When interstitial Mo in Mo3Al in Pm-3n is calculated with PBEsol (remark: not checked against measurements), the E_f,eff (300 °C, stoichiometric composition) is 7.61 eV. We ran RPBE on the Ti adatom on Si-terminated FeB-type TiSi(100) (ideal cut, lowest-energy termination) (remark: not checked against measurements; uses lower magnetic states in which it wasn't relaxed; this ideal face wouldn't be stable in equilibrium) and found that its effective formation energy E_f,eff at T = 300 °C, referenced to the stoichiometric bulk is -0.13 eV. We ran RPBE on Si_Ni-V_Ni pair in Ni3Si (trinickel silicide) in Pm-3m, No. 221 (remark: the same calculation in r2SCAN missed its lab check on diffusion in compounds; uses lower magnetic states in which it wasn't relaxed) and found that its E_f,eff (300 °C, stoichiometric composition) is 2.24 eV. When Si_ad on Ca-terminated CaSi(110) (CrB prototype) (ideal cut, lowest-energy termination) is calculated with RPBE (remark: not checked against measurements; its lowest form is Si vacancy plus 2 × Si adatom; uses lower magnetic states in which it wasn't relaxed; this ideal face wouldn't be stable in equilibrium), the effective formation energy E_f,eff at T = 300 °C, referenced to the stoichiometric bulk is -0.12 eV.